Calculated properties

Crystal & Symmetry & Functional & Result \\
\hline
tetragonal Ti$_{2}$B & I4/mcm & PBE & mass per unit volume 4.64 g/cm^3; formation energy with respect to competing phases 160 meV atom⁻¹; E$_{coh}$ per atom 6.01 eV/atom; DOS at the Fermi level 1.04 per eV per atom \\
monoclinic Li$_{2}$UO$_{4}$ & C2/m & r2SCAN & magnetic moment per atom 0.00 μ_B/atom \\
chalcopyrite CdGeP2 & I-42d & a fit to the RPA's screening (on r²SCAN's bands) & range-separation parameter of the model dielectric function 1.23 Å⁻¹ \\
Mn8FeGe & P21 & r2SCAN & cell volume per atom 13.9 Å³/atom \\
rhombohedral Pr$_{5}$Th$_{3}$S$_{6}$ & R$\bar{3}$m & r²SCAN+rVV10 & cell volume per atom 26.6 Å³/atom \\
K3NaMgTeO6 & C2 & r2SCAN & mass per unit volume 3.95 g/cm^3; E$_{coh}$ per atom 3.89 eV/atom \\
MnP9F2 & P-3m1 & r²SCAN+rVV10 & bulk modulus K 36 GPa \\
hexagonal LuPt$_{3}$B$_{2}$ & P6/mmm & r2SCAN & mass per unit volume 15.61 g/cm^3; formation energy with respect to competing phases 241 meV atom⁻¹; E$_{coh}$ per atom 6.20 eV/atom; DOS at the Fermi level 0.51 per eV per atom \\